Calculated properties

crystal & case & theory & remark & free-surface segregation energy of a substitutional solute in rhodium, segregated to the Rh fracture surface (negative if bound) [eV] \\
\hline
Rh(111)/Ru(0001) (coherent interface, interfacial solute: W) & 0.75 nm² of interface per solute atom, supercell with 1:1 surface cells, rotation angle 0°, in-plane strains in Ru of -0.6% and -0.6% & r2SCAN & not checked against measurements; an idealized interface, with no sites tried inside the Ru; the host has moments that may be an artifact; the conductor would break within itself first & -0.35 \\